When solid Os3(C5HF6N2)(CO)10H (C5HF6N2 has SMILES FC(F)(F)c1cc(C(F)(F)F)[n-]n1) (crystalline molecular solid, P21/c symmetry, primitive-cell Z = 4) is calculated with rev-vdW-DF2, the smallest intermolecular F–O separation is 2.85 Å and the smallest intermolecular Os–O separation is 3.82 Å.